crystal	space group	method	Zr–O nearest-neighbor distance [angstrom]
ZrO2	P4/n	r²SCAN	2.09